Simulation summary

Cr2Pt6B (space group Fm-3m) was studied in GGA-PBEsol, where its spin polarization around the Fermi energy equals 80.50 %, its Voigt–Reuss–Hill shear modulus equals 63.06 GPa, its VRH Young's modulus equals 173.9 GPa, its elastic constant C11 equals 332.9 GPa, its elastic constant C12 equals 192.5 GPa and its elastic constant C44 equals 58.69 GPa.